formula, symmetry, functional, remark, net spin moment [Bohr magnetons per atom]
Ta₂Cr, "I4/mmm, no. 139", DFT-LDA, -, 0.00
CaB₂C₂, "I4/mcm, no. 140", r2SCAN+rVV10, -, 0.00
Y5Hg3, P63/mcm, r2SCAN+rVV10, the magnetic order is undecided, 0.11
Sc₄P₃Te, "R-3m, no. 166", r2SCAN+rVV10, -, 0.00
BaCa₂In₆O₁₂, "P-6, no. 174", r2SCAN meta-GGA, -, 0.00
Sc₂Ni₂Sn, "P4/mbm, no. 127", r2SCAN+rVV10, -, 0.00
Li₂CuGa₂, "R-3m, no. 166", r2SCAN meta-GGA, -, 0.00
RbLiMoO₄, "Cc, no. 9", r2SCAN meta-GGA, -, 0.00
Y₂Se, "Cmcm, no. 63", r2SCAN+rVV10, -, 0.00
Sr3La4O9, Cc, r2SCAN meta-GGA, -, 0.00
MgCu₂, "Fd-3m, no. 227", r2SCAN meta-GGA, -, 0.00
Dy5AsS5, C2/m, r2SCAN meta-GGA, 4f moments left out, 0.00